DFT results

a parallel bilayer of GaS sliding from AbbA BccB to AbbA CaaC stacking, at +2% biaxial strain, sites lettered from the bottom, anions in capitals; rev-vdW-DF2 (remark: not checked against measurements; this method probably binds layers somewhat too strongly); interlayer binding energy per unit area: 15.61 meV Å⁻²; activation energy for interlayer sliding: 15.06 meV per unit cell; energy barrier per unit area for interlayer sliding: 1.289 meV Å⁻²